{"compound": "Ir2Th", "space_group": "Fd-3m", "method": "SevenNet-0 (machine-learned potential)", "G_Hill [GPa]": 27.67, "Young's modulus E in the Hill approximation [GPa]": 79.42, "C11 [GPa]": 223.2, "C12 [GPa]": 195.4, "C44 [GPa]": 43.77, "Poisson's ratio (Voigt–Reuss–Hill average)": 0.435}
{"compound": "SnAu2Ag", "space_group": "F-43m", "system": "same cell size and shape as AgPd2Sn", "method": "GGA-PBE", "DOS near EF (about ±0.2 eV) [states/eV per atom]": 0.244, "⟨vF⟩ [10⁵ m/s]": 10.08}
{"compound": "TaSSe", "space_group": "C2", "method": "PBE+D3(BJ)", "crystallographic density Dx [g/cm³]": 7.930, "nearest-neighbor distance averaged over all atoms [Å]": 2.506, "unit-cell parameter a [Å]": 11.72, "length of lattice vector b [Å]": 6.757, "unit-cell edge length c [Å]": 7.292, "β (conventional cell) [°]": 122.1}
{"compound": "Al5CoW2", "space_group": "P4/mmm", "system": "uniaxially strained by +1.5% along [100]", "method": "GGA-PBE", "net spin moment [Bohr magnetons per atom]": 0.21}